First-principles data

* VMn2Si (#123), +1.5% biaxial strain in the (001) plane: WC net magnetization 0.22 μ_B/atom
* CsCrTe2 (R3m), at 2 GPa: SCAN net magnetization 0.75 μ_B/atom
* CuAl2O4 (Fd-3m), at 6 GPa: r2SCAN meta-GGA net magnetization 0.14 μ_B/atom
* Ag5Ni4 (#139): GGA-PBEsol net magnetization 0.20 μ_B/atom
* Gd3S2F4 (#139), -3% uniaxial strain along [001]: GGA-PBEsol net magnetization 2.26 μ_B/atom
* CrBiO3 (Pm-3m): r2SCAN meta-GGA net magnetization 0.00 μ_B/atom [experiment: CrBiO3 (C2/c): saturation moment per atom = 0.01 μB (in a saturating field, approximate weak net moment of antiferromagnet, below 120 K)]
* Ag2MnSiSe4 (I-4), on the lattice of Na2MnSiSe4: r2SCAN meta-GGA net magnetization 0.00 μ_B/atom
* CeZnIn (#194), +2.25% biaxial strain in the (11-20) plane: LDA (VWN) net magnetization 0.24 μ_B/atom